First-principles data

monoclinic MoPAs (#12), Se on the P site, 1/12 substitution / PBEsol / average DOS within approximately ±0.4 eV of the Fermi level: 0.331 states/eV per atom
tetragonal Ni$_{4}$TaP$_{2}$ (#136) / HSE06 / average DOS within approximately ±0.4 eV of the Fermi level: 0.416 states/eV per atom
Nb2GaN (P63/mmc), neutral B interstitial, 32-atom cell / HSE06 / average DOS within approximately ±0.4 eV of the Fermi level: 0.358 states/eV per atom
rhombohedral Sn$_{12}$AuPd$_{6}$ (#148), neutral Au-on-Sn antisite (4-fold site), simulation box of 38 atoms / MS-PBEl / average DOS within approximately ±0.4 eV of the Fermi level: 0.435 states/eV per atom
tetragonal Zn$_{3}$WZr$_{4}$ (#123), Ni on the Zn site (next to 1 W, 5 Zn and 8 Zr), 1/12 substitution / HISS / average DOS within approximately ±0.4 eV of the Fermi level: 0.569 states/eV per atom
tetragonal AuSr$_{2}$ (#140) / r2SCAN / average DOS within approximately ±0.4 eV of the Fermi level: 0.748 states/eV per atom
Mo2Ga2C (P63/mmc) / r2SCAN / average DOS within approximately ±0.4 eV of the Fermi level: 0.400 states/eV per atom
tetragonal ZnNiCu$_{2}$Te$_{4}$ (#121), Bi on the Te site, 1/16 substitution / MS0 / average DOS within approximately ±0.4 eV of the Fermi level: 0.655 states/eV per atom
rhombohedral Ru$_{4}$WTi$_{3}$ (#166), neutral Ru-on-Ti antisite (site 2 of 2), simulation box of 32 atoms / HSE06 / average DOS within approximately ±0.4 eV of the Fermi level: 0.354 states/eV per atom
trigonal ordered Ba$_{0.25}$Ca$_{0.75}$Pd$_{2}$ (#156) / r2SCAN / average DOS within approximately ±0.4 eV of the Fermi level: 0.351 states/eV per atom
ScNi2Zn10 (P-1), neutral Zn vacancy (site 5 of 6), 26-atom cell / AM05 / average DOS within approximately ±0.4 eV of the Fermi level: 0.447 states/eV per atom
Hf3Cu4Si4 (Immm) / r2SCAN / average DOS within approximately ±0.4 eV of the Fermi level: 0.365 states/eV per atom
TiTa2Si6 (C222) / LDA / average DOS within approximately ±0.4 eV of the Fermi level: 0.272 states/eV per atom
rhombohedral Nb$_{2}$Ti$_{2}$C$_{3}$N (#166), Pb on the Ti site, 1/8 substitution / PBEsol / average DOS within approximately ±0.4 eV of the Fermi level: 0.372 states/eV per atom
hexagonal RhSrAs (#194) / HISS / average DOS within approximately ±0.4 eV of the Fermi level: 0.688 states/eV per atom
cubic Cd$_{15}$NaO$_{16}$ (#229) / HISS / average DOS within approximately ±0.4 eV of the Fermi level: 0.384 states/eV per atom
HfCuZn (P31m), Mg substituting for Zn, 1 in 9 / LDA / average DOS within approximately ±0.4 eV of the Fermi level: 0.664 states/eV per atom
cubic cadmium oxide (#225), Te on the Cd site, doped with 25% tellurium / WC / average DOS within approximately ±0.4 eV of the Fermi level: 0.320 states/eV per atom
MgMnSn4 (Fmmm) / LDA / average DOS within approximately ±0.4 eV of the Fermi level: 0.526 states/eV per atom / max. atomic spin moment m$_{s}$: 2.714 μ_B
A15 InNb$_{3}$, W on the Nb site, 1/24 substitution / r²SCAN+SOC / average DOS within approximately ±0.4 eV of the Fermi level: 1.220 states/eV per atom
C11b PdTi$_{2}$, W on the Pd site, doped with 20% tungsten / HSE06 / average DOS within approximately ±0.4 eV of the Fermi level: 0.608 states/eV per atom
monoclinic Sn$_{3}$TaS$_{4}$Se$_{4}$ (#10), As on the S site (next to 2 Sn and 1 Ta), 1/8 substitution / optB88-vdW / average DOS within approximately ±0.4 eV of the Fermi level: 0.194 states/eV per atom
triclinic Ni$_{7}$Co$_{5}$B$_{4}$ (#1) / r2SCAN / average DOS within approximately ±0.4 eV of the Fermi level: 0.772 states/eV per atom / DOS spin polarization near E$_{F}$: -48.28 % / max. atomic spin moment m$_{s}$: 1.815 μ_B
monoclinic Al$_{5}$Ga$_{2}$Ag (#12), Zn on the Ag site, 1/4 substitution / PBEsol / average DOS within approximately ±0.4 eV of the Fermi level: 0.352 states/eV per atom